Computed values

With DFT (PBEsol), we obtain for the (101) facet of VRh in P4/mmm (film 4.3 angstroms in thickness) (remark: doubtful: the cells may differ in a second way, such as a distortion that only some of them made, so their differences needn't come from the stated change) a surface energy of 2.5 J/m2.
Calculations on the (10-11) surface of hcp Ag in P63/mmc (10.9 Å film) with PBEsol+D3(BJ) (remark: doubtful: it includes the strain energy of another functional's geometry) yield a surface energy of 1.7 J/m2. Measurements on Ag (Fm-3m) find a mean surface energy of 1.13 J/m² (solid-vapor).
With r2SCAN+rVV10, we obtain for the (10-10) facet of dititanium carbide in P-3m1 (film 10.5 angstroms in thickness) a surface energy of 2.9 J/m2.
With DFT (LDA), we obtain for the (11-20) facet of Ti<sub>2</sub>AlC in R3m (film 7.6 angstroms in thickness) (remark: doubtful: it includes the strain energy of another functional's geometry) a surface energy of 2.7 J/m2.
Calculations on the (110) surface of Nb2Co2GaSb in I-42d (4.1 Å film) with DFT (r2SCAN) yield a surface energy of 2.2 J/m2.
With SG4, we obtain for the (100) facet of SrIrGe<sub>3</sub> in I4mm (film 13.3 angstroms in thickness) (remark: doubtful: it includes the strain energy of another functional's geometry) a surface energy of 1.1 J/m2.
Calculations on the (11-20) facet of Ba<sub>2</sub>MgAu in R3m (film 9.5 angstroms in thickness) with DFT (r2SCAN) yield a surface energy of 0.4 J/m2.
Calculations on the (110) facet of V<sub>3</sub>CoNi<sub>2</sub> in P4/mmm (film 8.9 angstroms in thickness) with DFT (r2SCAN) yield a surface energy of 2.9 J/m2.
With DFT (LDA), we obtain for the (10-10) facet of Sc<sub>3</sub>AgIn<sub>2</sub> in P-3m1 (film 12.8 angstroms in thickness) (remark: doubtful: it includes the strain energy of another functional's geometry) a surface energy of 1.4 J/m2.
Calculations on the (100) facet of La<sub>2</sub>Au<sub>2</sub>Ga in P4/mbm (film 15.7 angstroms in thickness) with DFT (LDA) (remark: doubtful: it includes the strain energy of another functional's geometry) yield a surface energy of 1.2 J/m2.
With DFT (r2SCAN), we obtain for the (100) facet of Pd<sub>2</sub>Zn<sub>3</sub>Al<sub>2</sub> in C2/m (film 8.7 angstroms in thickness) a surface energy of 1.5 J/m2.
Calculations on the (010) surface of NbW3Mo6 in P21/m (8.9 Å film) with DFT (r2SCAN) yield a surface energy of 3.1 J/m2.